Formula	Case	Method	Remark	Result
amorphous InGaZnO4 generated with a cooling rate of 3 K/ps	Ga atom (neighbours O at 1.82, 1.84 and 1.88 Å; nearest metal Ga at 2.58 Å; 1.98 Å from the defect) with the most spin in its sphere at an O vacancy (charge +1; the missing O was bonded to 3 Ga; nearest metals Ga at 1.8 Å, Ga at 2.0 Å, Ga at 2.4 Å, Ga at 2.8 Å and Zn at 3.4 Å)	LAK on r2SCAN geometries	a learned potential made the glass; this form is never the stable one in HSE06	atomic s spin population ρs in the PAW sphere 0.083 electrons; p contribution to the atom's net spin in its projector augmented-wave (PAW) sphere 0.120 electrons; d spin density integrated over the atom's PAW sphere 0.010 electrons
a-In-Zn-O (cation ratio In:Zn = 1:2)	In atom (neighbours O at 2.08, 2.14, 2.15, 2.15 and 2.27 Å; nearest metal Zn at 3.05 Å; 4.98 Å from the defect) at an O vacancy (charge +1; the missing O was bonded to 1 In and 2 Zn; nearest metals Zn at 1.9 Å, In at 2.0 Å, Zn at 2.9 Å, Zn at 3.3 Å and Zn at 3.4 Å)	HSE06 on r2SCAN geometries	a learned potential made the glass; it may ionize in a larger cell; this form is never the stable one in HSE06	atomic s spin population ρs in the PAW sphere 0.002 electrons; p contribution to the atom's net spin in its projector augmented-wave (PAW) sphere 0.001 electrons; d spin density integrated over the atom's PAW sphere 0.000 electrons
a-Ga-Zn-O (cation ratio Ga:Zn = 1:2)	Zn atom (neighbours O at 1.94, 1.95, 1.97 and 1.99 Å; nearest metal Ga at 2.83 Å; 2.58 Å from the defect) at interstitial H (charge 0; as H on metal; nearest metals Zn at 1.8 Å, Zn at 1.8 Å, Zn at 2.0 Å, Zn at 2.6 Å and Ga at 2.8 Å)	LAK on r2SCAN geometries	a learned potential made the glass; the structure isn't a minimum in HSE06; this form is never the stable one in HSE06	atomic s spin population ρs in the PAW sphere -0.002 electrons; p contribution to the atom's net spin in its projector augmented-wave (PAW) sphere -0.003 electrons; d spin density integrated over the atom's PAW sphere 0.002 electrons
a-InGaZnO (In:Ga:Zn = 2:1:2)	In atom (neighbours O at 2.06, 2.07, 2.09, 2.21 and 2.31 Å; nearest metal Zn at 2.92 Å; 5.73 Å from the defect) at an O vacancy holding one H (charge 0; as H on metal; the missing O was bonded to 1 In, 1 Ga and 1 Zn; nearest metals Ga at 1.8 Å, Zn at 1.9 Å, In at 2.7 Å, Zn at 3.0 Å and Zn at 3.3 Å)	DFT-r2SCAN	a learned potential made the glass; it may ionize in a larger cell; this form is never the stable one in HSE06	atomic s spin population ρs in the PAW sphere 0.005 electrons; p contribution to the atom's net spin in its projector augmented-wave (PAW) sphere 0.002 electrons; d spin density integrated over the atom's PAW sphere 0.002 electrons
amorphous Ga2O3	Ga atom (neighbours O at 1.85, 1.88, 1.89, 1.92 and 2.22 Å; nearest metal Ga at 2.80 Å; 4.99 Å from the defect) at an O vacancy (charge +1; the missing O was bonded to 3 Ga; nearest metals Ga at 1.6 Å, Ga at 2.8 Å, Ga at 2.9 Å, Ga at 3.2 Å and Ga at 3.3 Å)	LAK on r2SCAN geometries	a learned potential made the glass; this form is never the stable one in HSE06	atomic s spin population ρs in the PAW sphere 0.004 electrons; p contribution to the atom's net spin in its projector augmented-wave (PAW) sphere 0.003 electrons; d spin density integrated over the atom's PAW sphere 0.001 electrons
a-InGaZnO (In:Ga:Zn = 1:3:2)	O atom (neighbours Ga at 1.86 Å (which has 3 O), Ga at 1.91 Å (4 O), In at 2.11 Å (5 O); 2.32 Å from the defect) at an O vacancy (charge +1; the missing O was bonded to 1 In, 1 Ga and 1 Zn; nearest metals Ga at 1.7 Å, Zn at 2.0 Å, In at 2.5 Å, Ga at 3.1 Å and In at 3.5 Å)	LAK on r2SCAN geometries	a learned potential made the glass; this form is never the stable one in HSE06	atomic s spin population ρs in the PAW sphere 0.007 electrons; p contribution to the atom's net spin in its projector augmented-wave (PAW) sphere 0.050 electrons
a-InGaZnO (In:Ga:Zn = 1:2:1)	In atom (neighbours O at 2.10, 2.16, 2.16, 2.16, 2.27 and 2.28 Å; nearest metal Ga at 3.26 Å; 5.2 Å from the defect) at an O vacancy (charge +1; the missing O was bonded to 1 In and 2 Ga; nearest metals Ga at 1.7 Å, In at 2.0 Å, Ga at 2.4 Å, Zn at 2.7 Å and Ga at 3.6 Å)	DFT-r2SCAN	a learned potential made the glass; this form is never the stable one in HSE06	atomic s spin population ρs in the PAW sphere 0.002 electrons; p contribution to the atom's net spin in its projector augmented-wave (PAW) sphere 0.002 electrons; d spin density integrated over the atom's PAW sphere 0.001 electrons
a-Ga-Zn-O (cation ratio Ga:Zn = 1:1)	Ga atom (neighbours O at 1.80, 1.83 and 1.84 Å; nearest metal Ga at 2.60 Å; 1.94 Å from the defect) at an O vacancy (charge +1; the missing O was bonded to 3 Ga; nearest metals Ga at 1.6 Å, Ga at 1.9 Å, Ga at 2.7 Å, Zn at 3.2 Å and Zn at 3.2 Å)	LAK on r2SCAN geometries	a learned potential made the glass; this form is never the stable one in HSE06	atomic s spin population ρs in the PAW sphere 0.038 electrons; p contribution to the atom's net spin in its projector augmented-wave (PAW) sphere 0.082 electrons; d spin density integrated over the atom's PAW sphere 0.017 electrons
a-InGaZnO (In:Ga:Zn = 5:1:3)	O atom (neighbours In at 2.11 Å (which has 5 O), In at 2.14 Å (6 O), In at 2.15 Å (4 O), In at 2.17 Å (5 O); 2.64 Å from the defect) at an O vacancy (charge +1; the missing O was bonded to 4 In; nearest metals In at 2.0 Å, In at 2.4 Å, In at 2.6 Å, In at 2.6 Å and Zn at 3.3 Å)	DFT-r2SCAN	a learned potential made the glass; it may ionize in a larger cell	atomic s spin population ρs in the PAW sphere 0.009 electrons; p contribution to the atom's net spin in its projector augmented-wave (PAW) sphere 0.048 electrons
a-InGaZnO (In:Ga:Zn = 4:2:3)	In atom (neighbours O at 2.05, 2.14, 2.14 and 2.29 Å; nearest metal Ga at 3.18 Å; 1.88 Å from the defect) with the most spin in its sphere at an O vacancy (charge +1; the missing O was bonded to 3 In; nearest metals In at 1.9 Å, In at 2.2 Å, In at 2.3 Å, Ga at 3.0 Å and Zn at 3.1 Å)	DFT-r2SCAN	a learned potential made the glass; it may ionize in a larger cell; this form is never the stable one in HSE06	atomic s spin population ρs in the PAW sphere 0.070 electrons; p contribution to the atom's net spin in its projector augmented-wave (PAW) sphere 0.060 electrons; d spin density integrated over the atom's PAW sphere 0.008 electrons